According to PBEsol, MnFePtPd [Pmmm] (at 2.5 GPa) has a longest Fe bond length in the first coordination shell of 2.702 Å and a volume change of -1.256 %.

At the PBE level, Co$_{2}$FeMn [No. 10] (+1% uniaxial deformation along [100]) shows a longest Fe bond length in the first coordination shell of 2.501 Å and a strain averaged over the two transverse directions of -0.223 %.

At the PBEsol level, FeGe$_{2}$ [No. 69] (at 10 gigapascals) shows a longest Fe bond length in the first coordination shell of 2.469 Å and a volume change of -5.580 %.

According to r2SCAN, berthierite (FeS$_{4}$Sb$_{2}$) [No. 62] (at 8 gigapascals) has a longest Fe bond length in the first coordination shell of 2.340 Å and a volume change of -11.69 %.

At the LDA level, CoFe$_{2}$Ni [No. 47] (+2% equibiaxial strain in (001)) shows a longest Fe bond length in the first coordination shell of 2.465 Å and a relative change in the (001) interplanar spacing of -0.914 %.

According to PBEsol, B$_{2}$FeNi [No. 38] (+0.5% equibiaxial strain in (001)) has a longest Fe bond length in the first coordination shell of 2.137 Å and a relative change in the (001) interplanar spacing of -0.369 %.

According to PBE, CoFe$_{3}$Ni$_{4}$Pt$_{4}$ [No. 25] (+1% uniaxial deformation along [100]) has a longest Fe bond length in the first coordination shell of 2.728 Å and a strain averaged over the two transverse directions of -0.359 %.

At the LDA level, CoFeNi$_{2}$ [No. 8] (+3% equibiaxial strain in (001)) shows a longest Fe bond length in the first coordination shell of 2.544 Å and a relative change in the (001) interplanar spacing of -2.926 %.

According to PBE, CoFeNi [No. 44] (+3% equibiaxial strain in (001)) has a longest Fe bond length in the first coordination shell of 2.565 Å and a relative change in the (001) interplanar spacing of -1.832 %.

According to LDA, FeHO$_{2}$ [No. 31] has a longest Fe bond length in the first coordination shell of 1.912 Å.

At the PBE level, Co$_{3}$Fe$_{4}$Mn [No. 35] (+0.75% equibiaxial strain in (001)) shows a longest Fe bond length in the first coordination shell of 2.477 Å and a relative change in the (001) interplanar spacing of -0.532 %.

According to PBEsol, BFeNi [No. 46] (-1.2% uniaxial deformation along [010]) has a longest Fe bond length in the first coordination shell of 2.682 Å and a strain averaged over the two transverse directions of 0.372 %.

At the PBE level, MnFePtNi [Pmmm] shows a longest Fe bond length in the first coordination shell of 2.676 Å.

At the PBE level, KFeTe2 [C2/c] (-1.5% biaxial strain in the (010) plane) shows a longest Fe bond length in the first coordination shell of 2.548 Å and a relative change in the (010) interplanar spacing of 1.109 %.

According to PBEsol, Mn2FeNi3 [Pmmm] has a longest Fe bond length in the first coordination shell of 2.482 Å.

According to rVV10, FePS$_{3}$ [No. 12] (+1.5% equibiaxial strain in (001)) has a longest Fe bond length in the first coordination shell of 2.574 Å and a relative change in the (001) interplanar spacing of -0.619 %.

At the PBEsol level, MnFeCoNi [Pmm2] (+0.8% uniaxial strain along [100]) shows a longest Fe bond length in the first coordination shell of 2.510 Å and a strain averaged over the two transverse directions of -0.167 %.

According to PBE, FeMnNi [No. 42] (+1% uniaxial deformation along [100]) has a longest Fe bond length in the first coordination shell of 2.517 Å and a strain averaged over the two transverse directions of -0.329 %.

According to PBEsol, Cu$_{2}$FeS$_{4}$Sn [No. 42] (+1% uniaxial deformation along [100]) has a longest Fe bond length in the first coordination shell of 2.248 Å and a strain averaged over the two transverse directions of -0.338 %.

At the PBE level, Co$_{9}$Fe [No. 38] (at 1.5 gigapascals) shows a longest Fe bond length in the first coordination shell of 2.510 Å and a volume change of -0.711 %.

At the PBEsol level, FeOsBi2I2 [P2/m] (+3% biaxial strain in the (100) plane) shows a longest Fe bond length in the first coordination shell of 2.730 Å and a relative change in the (100) interplanar spacing of -2.319 %.

At the PBE level, CoF$_{4}$Fe [No. 65] shows a longest Fe bond length in the first coordination shell of 2.112 Å.

According to LDA, Fe$_{2}$MnNi$_{5}$Pt$_{4}$ [No. 25] has a longest Fe bond length in the first coordination shell of 2.665 Å.

According to PBE, Fe$_{5}$Ni$_{2}$ [No. 12] (+1.2% equibiaxial strain in (001)) has a longest Fe bond length in the first coordination shell of 2.980 Å and a relative change in the (001) interplanar spacing of -0.799 %.

According to PBEsol, FeNiPd [No. 44] (-2% uniaxial deformation along [010]) has a longest Fe bond length in the first coordination shell of 2.844 Å and a strain averaged over the two transverse directions of 0.945 %.

According to PBEsol, FeO$_{2}$Se$_{2}$Ta [No. 10] (-1.5% uniaxial deformation along [001]) has a longest Fe bond length in the first coordination shell of 2.127 Å and a strain averaged over the two transverse directions of 0.534 %.

According to PBEsol, Fe$_{2}$Mn [No. 67] (+0.8% equibiaxial strain in (100)) has a longest Fe bond length in the first coordination shell of 2.433 Å and a relative change in the (100) interplanar spacing of -0.935 %.

According to PBEsol, FeNi [No. 69] (+2% uniaxial deformation along [100]) has a longest Fe bond length in the first coordination shell of 2.651 Å and a strain averaged over the two transverse directions of -0.619 %.

According to PBE, marcasite-type FeSe$_{2}$ [No. 58] (remark: doubtful) has a longest Fe bond length in the first coordination shell of 2.383 Å.

At the PBEsol level, CuFePt$_{2}$ [No. 47] (+1% uniaxial deformation along [010]) shows a longest Fe bond length in the first coordination shell of 2.757 Å and a strain averaged over the two transverse directions of -0.375 %.

According to PBEsol, FeCoAs2 [Pmn21] (+2.4% biaxial strain in the (001) plane) has a longest Fe bond length in the first coordination shell of 2.857 Å and a relative change in the (001) interplanar spacing of -2.073 %.

According to PBE, B$_{4}$Fe$_{2}$Mo [No. 71] (+0.75% equibiaxial strain in (100)) has a longest Fe bond length in the first coordination shell of 2.188 Å and a relative change in the (100) interplanar spacing of -0.543 %.